Simulation summary

Formula, Case, Theory, Remark, C_Q (e²qQ/h) of ⁷¹Ga [MHz]
low-density non-crystalline InGaZnO₄ (mass density 5.53 g/cm³), "Ga atom (bonded to 4 O at 1.81 to 1.88 Å) (the lower in coupling of 2 such), non-defective cell, melt-quench realization 8", r2SCAN with semicore states, "such values missed their lab check; a learned potential made the glass; the sign means little, as η is near 1", -12.8